crystal & system & functional & remark & result \\
\hline
HfO2 (amorphous, 6.7 surface OH per nm²) & F atom (bonded to Cl, and to Hf of the surface) of intact adsorbed ClF3, coverage 0.84 per nm² & r²SCAN ΔSCF on r²SCAN+rVV10 geometries & not checked against measurements; one small patch, and a learned potential made the glass; at best metastable, as a reacted form is lower & initial-state part of the F 1s shift (relative to F bonded to Cl in gaseous ClF3, 1.71 Å from its heavy neighbour) -1.18 eV \\
SiO2 (amorphous, 4.1 surface OH per nm²) & F atom (in F5W; bonded to W; one of 5 alike) of reacted WF6 (split into F5W (on O) and F (on Si)), coverage 0.69 per nm² & r²SCAN ΔSCF on r²SCAN+rVV10 geometries & not checked against measurements; one small patch, and a learned potential made the glass; the surface is metastable, as it has a lower form; other products may be lower & F 1s initial-state shift vs. W-bound F in WF6(g) -0.41 eV \\